We ran PBEsol on HSE06 geometries on the N-Ta pair (N_i–Ta_Hf) in monoclinic hafnium dioxide (P2_1/c, #14) (charge -3, spin 1/2, about C1 symmetry, nucleus: Ta with 6 O at 1.98 to 2.33 Å and 1 N at 2.10 Å, part of the defect and with the most spin) (remark: transition-metal guests' couplings missed their lab check; the orbital term is left out, and may be large; the isotropic part lacks core polarization) and found that its A_dip(¹⁸¹Ta) (A∥ = A_iso + 2A_dip) is 50.4 MHz. We ran ωB97M-V//r2SCAN+rVV10 on the ligand transfer F* + NbCl5 → Cl* + NbFCl4, which hands Cl to a top La atom (originally bonded to 9 F) on (0001) LaF3 (1.33 nm² surface cell) (remark: not checked against measurements) and found that its relative energy of the most stable bound configuration found, referenced to the separated reactants is -2.43 eV and its ΔE_rxn from the most strongly bound state found to the separated products is 1.93 eV. When a C atom (in C2H5; bonded to 3 H and C; 2.7 Å above the adsorbate-free surface's top heavy atom) of reacted AlEt3 (split into C2H5Al (on Ga and N) and 2 × C2H5 (on Ga)) on bare GaN(10-10) (coverage 1.01 per nm²) is calculated with r2SCAN ΔSCF on r2SCAN+rVV10 geometries (remark: its lab check passed, but had no case like this; other products may be lower), the C 1s core-level binding energy (CLBE, from the surface's pre-adsorption vacuum level, aligned to one measured peak) is 289.26 eV. When an In atom (neighbours O at 2.08, 2.14, 2.23, 2.26 and 2.27 Å; nearest metal In at 3.06 Å; 2.57 Å from the defect) at an O vacancy with one H 2.3 Å away (charge 0; as H on metal; the missing O was bonded to 4 In; the metals nearest to the vacant site are In at 1.9 Å, In at 2.3 Å, In at 2.6 Å, In at 2.8 Å and In at 3.5 Å) in amorphous In-Ga-Zn oxide (In:Ga:Zn = 2:1:1) is calculated with LAK on r2SCAN geometries (remark: a learned potential made the glass; this form is never the stable one in HSE06), the s-orbital spin population in the atom's PAW sphere is 0.006 electrons, the p contribution to the atom's net spin in its projector augmented-wave (PAW) sphere is 0.005 electrons and the d-orbital spin population in the atom's PAW sphere is 0.003 electrons. When H-decorated O vacancy near the interface of amorphous La2O3 on amorphous SiO2 (2.4 angstroms inside the La2O3 (amorphous) from interface 1) is calculated with HSE06 (remark: one site in one model; the passivant doesn't stay bonded at the defect; its depth differs with its charge), the total spin magnetization in charge state +3 is 0.00 μ_B, the length of the shortest bond formed by the H atom, with O, charge state +3 is 0.971 Å and the IAO charge on the hydrogen atom (q = +3) is 0.35 e. We ran r2SCAN on an O atom (bonded to 3 Ga; 2.79 Å from the defect) at interstitial H (charge +1; as a hydroxyl; nearest metals Ga at 2.5 Å, Ga at 2.5 Å, Ga at 2.8 Å, Ga at 2.9 Å and Ga at 3.2 Å) in amorphous Ga2O3 (remark: such values missed their lab check; a learned potential made the glass; includes a lasting rearrangement of the glass) and found that its nuclear quadrupole coupling constant C_Q of ¹⁷O is 4.86 MHz and its electric-field-gradient (EFG) asymmetry η is 0.27. When iridium monosilicide (Pnma, #62) (MnP structure with b < a < c, under uniaxial tensile stress in the [100] direction) is calculated with PBEsol, the Cauchy stress at 1% tensile strain is 3.54 GPa, the Cauchy stress at 2.5% tensile strain is 8.37 GPa, the Cauchy stress at 3.1% tensile strain is 10.2 GPa, the Cauchy stress at 3.8% tensile strain is 11.8 GPa, the Cauchy stress at 4.3% tensile strain is 12.7 GPa and the Cauchy stress at 4.6% tensile strain is 12.7 GPa. We ran DD-r2SCAN on Ge on Si's site next to interstitial Na in α-quartz SiO2 (P3221) (net spin 0 μB at charge +1 and 1 μB at charge 0, in a metastable form at charge 0) (remark: one charge is never the lowest (negative U)) and found that its (0/+1) charge transition level above the VBM is 7.98 eV and its (0/+1) charge transition level below the CBM is 2.60 eV. When randomly distributed Cu_Al substitutional defects in aluminum (Fm-3m, #225) (mean over directions with stationary atoms, 25.0 defects for every 100 sites of the host lattice) is calculated with LDA + Kubo-Greenwood on PBEsol geometries, the ρ_0 is 13.5 micro-ohm cm and the specific residual resistivity of the defects ρ_0/c is 0.54 μΩ cm per % of sites. We ran r2SCAN on palladium silicide (P-62m, #189) (Fe2P-type, (01-10)[0001] shear, other stress components relaxed) (remark: past the first instability in r2SCAN) and found that its bond length d of the most stretched Pd–Pd pair at a shear strain of 18.4% is 3.458 Å, its bond length d of the most stretched Pd–Pd pair at a shear strain of 19.2% is 3.618 Å and its bond length d of the most stretched Pd–Pd pair at a shear strain of 21% is 3.836 Å. When Pt replacing Al in w-aluminum nitride (charge -2, spin 1/2, about C1 symmetry, nucleus: N with 4 Al at 1.88 to 1.91 Å, 3.21 Å from the atom with the most spin) is calculated with r2SCAN on HSE06 geometries, the spin density integrated over the atom's Voronoi cell is 0.024 electrons. When an O atom (bonded to 2 Ga and 1 Zn; 2.56 Å from the defect) at an O vacancy (charge +2; the missing O was bonded to 3 Ga; nearest metals Ga at 2.1 Å, Ga at 2.1 Å, Ga at 2.6 Å, Ga at 2.8 Å and Zn at 2.9 Å) in amorphous Ga-Zn oxide (Ga:Zn = 2:1) is calculated with r2SCAN (remark: not checked against measurements; a learned potential made the glass; without the cell's charged background, about 0.2 eV higher per unit of positive charge; with the core hole its sign may differ), the initial-state O 1s core-level binding energy shift relative to the O average in the defect-free film is -0.06 eV and the O 1s BE shift (initial state only, same atom, defective minus pristine) is -0.12 eV. When the band of the rock of CH3 bonded to Si (mixed with the antisymmetric Si-C stretch of CH3 bonded to Si; the 2nd highest in wavenumber of 3 such; 2 modes per cell) at the reacting site after the step O-H* + SiMe3(NMe2) → O-SiMe3* + HNMe2 on Ge(100)-(2×1), with one OH and one H on each dimer, and every OH on the same side of the row (1.3 nm² cell) is calculated with PBEsol (remark: not checked against measurements; the product may have lower forms), the integrated IR absorption intensity per cell, polarised along the surface normal is 1.7 km/mol. When He interstitial migration in nickel disilicide (Fm-3m, #225) (pathway passes through substitutional He on the Si site, with the Si atom kicked out) is calculated with RPBE on rescaled r2SCAN geometries (remark: not checked against measurements; a lower path may have been missed), the classical energy barrier to three-dimensional migration (no ZPE) is 2.94 eV and the activation energy for three-dimensional migration including r2SCAN zero-point energy is 2.90 eV. We ran PBEsol on r2SCAN+rVV10 geometries on anatase TiO2 with 2 In for Ti and 1 W for Ti in 16 formula units (lowest arrangement found, stress-free, space group C2, the ideal anatase cell's axes a ≤ b) (remark: this method missed its lab check) and found that its optical dielectric constant along the a axis is 6.33, its ε^∞_bb is 6.33 and its high-frequency dielectric constant along c is 5.81. We ran r2SCAN+rVV10 on a C atom (bonded to 3 H and N; one of 3 alike) of intact adsorbed NMe3 on bare cubic TaN(100), distorted (coverage 0.65 per nm²) (remark: the thin slab distorts; the surface is metastable, as it has a lower form) and found that its C-H bond length (min) is 1.09 Å, its distance from C to its farthest bonded H neighbor is 1.10 Å, its interatomic distance between bonded C and N atoms is 1.48 Å and its Δz above the uppermost heavy atom of the adsorbate-free surface is 2.4 Å. We ran HISS on the P-Mg pair (P_C–Mg_Si) in 4H-silicon carbide (on the quasi-cubic site of C and the quasi-cubic site of Si, net spin 3 μB at charge +2 and 2 μB at charge +1) (remark: the spin is unsure; such barriers missed their lab check, and real ones can be far lower) and found that its hole capture barrier E_b (classical, CCD, initial charge state q = +1) is 0.01 eV and its hole capture barrier from Marcus theory (initial charge state +1) is 0.01 eV. We ran r2SCAN+rVV10 on a single Sr adatom on suspended single-layer 1H-MoS2 in which one vertical S pair is replaced by O (adatom binding site, substrate supercell of 81 atoms) (remark: the spin state depends on the k-mesh) and found that its HOMO energy relative to the vacuum level on the atom's side is -3.42 eV and its LUMO level, with the atom-side vacuum level as zero is -3.19 eV. We ran HSE06 on an oxygen divacancy (V_O–V_O) in zircon (ZrSiO4) (charge +1, spin 1/2, about C2v symmetry, nucleus: Zr with 6 O at 2.11 to 2.23 Å, 2.95 Å from the atom with the most spin) (remark: hardly checked against measurements for such a metal; much of the isotropic part may be the PAW potential's error; the isotropic part is numerically unsure by about 3 MHz; the orbital term is left out, and may be large; the isotropic part lacks core polarization) and found that its a_iso(⁹¹Zr) is 32.5 MHz. When Pd replacing Zr in monoclinic zirconium oxide (total magnetic moment 2 μB for q = +2 and 1 μB for q = +1, metastable configuration at q = +2) is calculated with HISS (remark: the same atoms are lower as another defect), the mass-weighted displacement ΔQ between charge states +2 and +1 is 2.77 amu^½ Å and the largest atomic displacement between the +2 and +1 charge states is 0.17 Å. We ran LAK on r2SCAN geometries on an O atom (bonded to 2 In and 2 Zn; 3.95 Å from the defect) at interstitial H (charge +1; as a hydroxyl; nearest metals In at 2.6 Å, In at 2.6 Å, In at 2.6 Å, In at 2.8 Å and Zn at 2.8 Å) in amorphous In-Zn oxide (In:Zn = 5:1) (remark: such values missed their lab check; a learned potential made the glass; includes a lasting rearrangement of the glass; the sign means little, as η is near 1) and found that its nuclear quadrupole coupling constant C_Q of ¹⁷O is 2.31 MHz. When the Ga vacancy-H complex in the near-interface region of Al2O3 on (0001) GaN (3.4 Å deep in GaN, interface 1, Ga-face (0001) GaN/Al2O3) is calculated with HISS (remark: one site in one model; the defect moves or rebonds away from this site; includes a wider rearrangement of the stack; not checked against measurements), the binding energy with respect to atomic H (positive = exothermic binding), q = +4 → +4 is 4.70 eV, the binding energy with respect to atomic H (positive = exothermic binding), q = +3 → +3 is 4.55 eV, the binding energy with respect to atomic H (positive = exothermic binding), q = +2 → +2 is 4.00 eV, the binding energy with respect to atomic H (positive = exothermic binding), q = +1 → +1 is 5.03 eV and the energy cost of removing the bound H as a free atom with E_F at mid-gap of GaN is 4.42 eV. We ran r2SCAN on chlorine substituted on the Cu sublattice at the symmetric (101)[010] tilt grain boundary in θ-CuAl2 (solute concentration per unit boundary area: 1.08 nm⁻²) (remark: not checked against measurements; a lower structure of the clean boundary exists) and found that its minimum E_seg with respect to an equivalent bulk CuAl2 site (negative if bound) is -1.21 eV. When the gas-phase protolysis Ru(MeCp)2 + CH3OH → Ru(CH3O)(MeCp) + MeCpH (MeCpH: 1-methylcyclopentadiene) is calculated with transition-state theory with Eckart tunneling on ωB97M-V//ωB97X-D3(BJ) (remark: this method missed its lab check on rates), the log10 of the ratio of reaction rate to collision rate at 100 °C in the high-pressure limit is -33.8, the log10 of the ratio of reaction rate to collision rate at 200 °C in the high-pressure limit is -27.2, the log10 of the ratio of reaction rate to collision rate at 300 °C in the high-pressure limit is -23.2 and the log10 of the ratio of reaction rate to collision rate at 400 °C in the high-pressure limit is -20.4.